formula; space group; theory; result
Bi1 Tm1; Fm-3m; r2SCAN+rVV10; "average Tm vibrational frequency ω_av 92 cm-1; average Bi vibrational frequency ω_av 90 cm-1"
inverse spinel CuFe2O4; Imma; r2SCAN+U; "average Cu vibrational frequency ω_av 208 cm-1; average Fe vibrational frequency ω_av 252 cm-1; average O vibrational frequency ω_av 432 cm-1"
Ni1 O6 Sb2; P42/mnm; r2SCAN+U; "average Ni vibrational frequency ω_av 235 cm-1; average Sb vibrational frequency ω_av 243 cm-1; average O vibrational frequency ω_av 484 cm-1"
H3 I1 Sr2; P-3m1; r2SCAN meta-GGA; "average Sr vibrational frequency ω_av 109 cm-1; average H vibrational frequency ω_av 787 cm-1; average I vibrational frequency ω_av 74 cm-1"
BiCu2F6; C2/m; r2SCAN meta-GGA; "average Bi vibrational frequency ω_av 94 cm-1; average Cu vibrational frequency ω_av 158 cm-1; average F vibrational frequency ω_av 233 cm-1"
Mo1 Se2 Te2 W1; P-6m2; r2SCAN+rVV10; "average W vibrational frequency ω_av 156 cm-1; average Mo vibrational frequency ω_av 215 cm-1; average Te vibrational frequency ω_av 143 cm-1; average Se vibrational frequency ω_av 192 cm-1"
Cs2Sn(IO3)6; R-3; r2SCAN meta-GGA; "average Cs vibrational frequency ω_av 71 cm-1; average Sn vibrational frequency ω_av 202 cm-1; average I vibrational frequency ω_av 191 cm-1; average O vibrational frequency ω_av 402 cm-1"
Be1 La3 S7 V1; P63; r2SCAN meta-GGA; "average La vibrational frequency ω_av 103 cm-1; average Be vibrational frequency ω_av 455 cm-1; average V vibrational frequency ω_av 206 cm-1; average S vibrational frequency ω_av 227 cm-1"